Simulation summary

According to r²SCAN, Al2AuMg8 [Immm] has an Im ε_inter at ħω = 0.5 eV of 80, an Im ε_inter at ħω = 0.75 eV of 40, an Im ε_inter at ħω = 1 eV of 33, an Im ε_inter at ħω = 1.25 eV of 52, an Im ε_inter at ħω = 1.5 eV of 55 and an Im ε_inter at ħω = 2 eV of 30. According to r²SCAN, InAu2Ni2 [P4/mbm] has a Fermi-level DOS projected onto Ni 3d orbitals (per eV per Ni atom) of 0.73, a Fermi-level DOS projected onto Au 5d orbitals (per eV per Au atom) of 0.088, a Fermi-level DOS projected onto In 5s orbitals (per eV per In atom) of 0.12 and a Fermi-level DOS projected onto In 5p orbitals (per eV per In atom) of 0.17. According to r²SCAN, LaMg6Si2 [P4/mmm] has an unscreened free-carrier plasma energy ħω_p of 3.83 eV, a ħω of the lowest plasmon of 12.69 eV, a plasmonic FOM (−Re ε/Im ε) at 633 nm of 0.32, a solar absorptance αs (opaque) of 32 %, a VLT (10 nm film) of 17 % and a hyperbolic bandwidth of 0.00 eV. According to r²SCAN, SnPt3La4 [Pmm2] has an Im ε_inter at ħω = 0.5 eV of 42, an Im ε_inter at ħω = 0.75 eV of 31, an Im ε_inter at ħω = 1 eV of 28, an Im ε_inter at ħω = 1.25 eV of 26, an Im ε_inter at ħω = 1.5 eV of 22 and an Im ε_inter at ħω = 2 eV of 14. At the r²SCAN level, In4LaCa3 [R-3m] shows an unscreened free-carrier plasma energy ħω_p of 4.42 eV, a minimum unscreened plasma energy over polarizations of 4.31 eV, a plasmonic FOM (−Re ε/Im ε) at 633 nm of 0.33, a solar absorptance αs (opaque) of 37 %, a VLT (10 nm film) of 24 % and a ⟨ε2^inter⟩ (800–2500 nm) of 23. According to r²SCAN, Sn5Sr4Si2 [P2/m] has a resistivity–mean free path product along the worst axis of 33.9 ×10⁻¹⁶ Ω m². At the r2SCAN+U level, K2PbCu(NO2)6 [Fmmm] shows an occupation n_3p per K atom of 6.0, a normalized first moment of the occupied K 3p projected density of states about the VBM of -13.45 eV, an occupation n_6s per Pb atom of 2.0, a normalized first moment of the occupied Pb 6s projected density of states about the VBM of -6.14 eV, an occupation n_6p per Pb atom of 1.0 and a normalized first moment of the occupied Pb 6p projected density of states about the VBM of -3.07 eV. According to r²SCAN, SnAlO3 [P-31m] has an avg. Bader vol. (Al) of 3.1 Å^3, an avg. Bader vol. (Sn) of 19.3 Å^3 and an avg. Bader vol. (O) of 14.8 Å^3. At the r2SCAN+rVV10 level, Tl2TbHoS4 [P2/m] (remark: 4f levels left out) shows a computed E_gap of 1.7 eV. According to r²SCAN, AlTi4Ge6Si [I-4m2] has an occupation n_4p per Ge atom of 2.8, a DOS-weighted average of E − EF over occupied Ge 4p states of -3.88 eV, an occupation n_3p per Si atom of 2.7 and a DOS-weighted average of E − EF over occupied Si 3p states of -4.07 eV. According to r²SCAN, ZnPd2 [Pnma] has a bulk modulus B0 of 166 GPa. At the r²SCAN level, CdIr2S4 [Fd-3m] shows a computed Eg^dir of 1.34 eV and a computed band gap in the presence of spin-orbit coupling of 1.32 eV. According to r2SCAN+rVV10, C6H10O3 [P-1] has an energy separation ΔE to the next valence band of 0.64 eV. At the r2SCAN+rVV10 level, VPbRbS4 [P21/m] shows an occupation n_4p per Rb atom of 6.0, a normalized first moment of the occupied Rb 4p projected density of states about the VBM of -9.83 eV, an occupation n_6s per Pb atom of 1.9, a normalized first moment of the occupied Pb 6s projected density of states about the VBM of -6.40 eV, an occupation n_6p per Pb atom of 1.4 and an occupation n_3d per V atom of 3.7. According to r²SCAN, Ag4SeF2 [Fdd2] has a solar absorptance αs (opaque) of 75 %, a VLT (10 nm film) of 66 %, a hyperbolic bandwidth of 0.00 eV and a ⟨ε2^inter⟩ (800–2500 nm) of 3.3. According to r²SCAN, IrNi5Co2 [Immm] has a spectral reflectance R(λ) at 450 nm of 66 %, a spectral reflectance R(λ) at 550 nm of 70 %, a spectral reflectance R(λ) at 633 nm of 71 % and a spectral reflectance R(λ) at 650 nm of 71 %. At the r²SCAN level, AlAgSeS [I212121] shows a DOS effective mass md* of the conduction band of 0.21 m_e, a 300 K effective density of conduction-band states NC of 2.5e+18 per cm³, an energy separation to the next conduction band of 0.91 eV, a hole mass of 1.5 m_e, a hole density-of-states effective mass of 2.2 m_e and an effective density of states at the valence band edge at 300 K of 8.2e+19 per cm³. At the r²SCAN level, PdIrLa3 [C2/m] shows an occupation n_5d per La atom of 2.0, a DOS-weighted average of E − EF over occupied La 5d states of -2.12 eV, an occupation n_4f per La atom of 0.2, a DOS-weighted average of E − EF over occupied La 4f states of -2.34 eV, an occupation n_5d per Ir atom of 8.0 and a DOS-weighted average of E − EF over occupied Ir 5d states of -2.81 eV. According to r2SCAN+U, CsPu2Cl7 [Cmmm] has a Pu spin moment magnitude (with SOC) of 4.55 μB. According to r2SCAN+rVV10, C8H12Ag2FeN4O2S2 [P21/c] has a formation energy per atom of -0.1 eV atom⁻¹. At the r²SCAN level, ordered Cu3In0.5Al0.5 [Pmm2] shows an Im ε_inter at ħω = 3 eV of 12 and an Im ε_inter at ħω = 5 eV of 6.3. According to r²SCAN, Ti2Pd4In3 [C2/m] has a shear elastic modulus of 27.9 GPa, a modulus of elasticity in tension of 77.9 GPa, a Poisson ratio of 0.39, a density of 9.24 g/cm3, a K of 117 GPa and an A^U of 2.3. According to r²SCAN, Ni2NbHfSi4 [P4mm] has a Ni spin moment magnitude (with SOC) of 0.45 μB and a total spin mag. moment incl. SO coupling of 1.19 μB per formula unit. At the r2SCAN+rVV10 shifted to the HSE06 gap level, PtPdCl6 [C2/m] shows a refractive index at 589 nm for light polarized along c of 2.69, a refractive index along the b axis at 589 nm of 3.01 and a refractive index at 589 nm normal to the bc plane of 3.57.